First-principles data

* ordered GeSe₀.₂₅S₀.₇₅ in P1̄, No. 2, Sb_S center, an ordered alloy, on the 2i site with 3 Ge neighbours at a mean 2.44 Å: DD-RSH-CAM (remark: this charge state isn't settled) minimum Sb–Se interatomic distance in charge state +3 2.64 Å, off-center displacement of Sb (charge state +3) 0.74 Å, minimum Sb–Se interatomic distance in charge state +2 2.68 Å, off-center displacement of Sb (charge state +2) 0.60 Å